r2SCAN predicts that CaAuSi (Imm2) has an interband ε2 (3 eV) of 16 and an interband ε2 (5 eV) of 6.8.
r2SCAN gives TiZn16 (Cmcm) an interband ε2 (3 eV) of 21 and an interband ε2 (5 eV) of 3.5.